DFT results

Within r²SCAN0, Sr8Ca7PdO16 (strontium calcium palladium oxide) (P-1, no. 2) is found to have a computed Eg of 4.27 eV.